Hg5SSeTe3 (R3m), +1% uniaxial strain along [0001] by HSE06 → calculated band gap E_g 0.00 eV